First-principles data

4H-silicon carbide [P6₃mc], N–N defect pair (Nᵢ–Nᵢ), 4H polytype, charge -2, Cs symmetry, local vibrational mode: the 3rd highest of 6 found about its light atoms, shared by the defect's N and N; DFT (r2SCAN) (remark: further local modes may be missing); ¹⁴N → ¹⁵N isotope shift of the harmonic frequency with both defect N atoms substituted -19.2 cm⁻¹; isotopic shift Δω in the harmonic approximation (¹³C relative to ¹²C at a site 1.44 Å from the N of the defect) -13.0 cm⁻¹
monoclinic hafnium oxide, C–H defect pair (C_O–Hᵢ), charge +1, at a 3-fold site of O, C1 symmetry, local vibrational mode: the highest of 3, mainly a stretch of C-H; DFT (r2SCAN); H→D isotope shift of the defect's harmonic vibrational frequency -841.5 cm⁻¹; harmonic H/D frequency ratio with the defect's H replaced by D 1.366; ¹²C→¹³C isotope shift of the harmonic frequency for the defect's C atom -8.4 cm⁻¹
silicon-I, Ge–N defect pair (Ge_Si–Nᵢ), charge +1, Cs symmetry, local vibrational mode: the highest of 2, mainly a stretch of Si-N; DFT (r2SCAN); harmonic wavenumber shift Δν for ¹⁵N-for-¹⁴N substitution at the defect's nitrogen atom -21.0 cm⁻¹; ²⁸Si→³⁰Si isotope shift of the harmonic frequency for one Si atom 1.70 Å from the defect's N -8.0 cm⁻¹